Mg₃Ga₂S₆ in R-3m | r²SCAN | bulk modulus B0: 36 GPa
CaLuMn₄Si₄ in P4/mmm | r²SCAN | ΔHf: -0.53 eV/atom
La₂Ir₂Ge in C2/c | r²SCAN | cell volume per atom: 22.1 A^3/atom
Rb₂SiAs₂ in Ibam | AMSET without the carriers' screening of phonons (r²SCAN's bands fitted to HSE06's, with spin-orbit coupling) | AMSET electron drift mobility at T = 600 K: 6 cm2/V·s | maximum n-type power factor at 600 K (AMSET): 9.4 μW/(cm K²) | AMSET-predicted Seebeck coefficient α at 600 K for 10¹⁹ cm⁻³ electron doping: -447 uV/K | maximum n-type thermoelectric figure of merit at 600 K for an assumed κL: 0.33 | electron mobility μe at 600 K along the second-highest-mobility axis (AMSET): 4 cm2/V·s | polar optical phonon scattering rate of electrons in the pure crystal at 600 K: 353.5 per ps
In₃Si₂₃ in Pm-3n, (111) facet | r²SCAN | surface energy per unit area: 0.95 J m⁻²
Hf4CuN2 in Cmcm | r²SCAN | ΔHf: -1.23 eV/atom
Mn₂V₃O₈ in Pca2₁ | r²SCAN+U+rVV10 | magnetic moment per atom: 1.00 Bohr magnetons per atom
CoRuF6 in R-3 | r²SCAN | shear modulus of elasticity: 28 GPa | modulus of elasticity: 66 GPa